First-principles data

formula, case, theory, remark, Hirshfeld moment of Nb [μB], net spin moment [μB]
"isolated Nb atom on defective free-standing ML 1T-HfSe2 (one V_Se, upper Se sublayer)", saddle-point geometry for through-sheet diffusion, r²SCAN+rVV10, the spin state depends on the k-mesh, 0.90, 1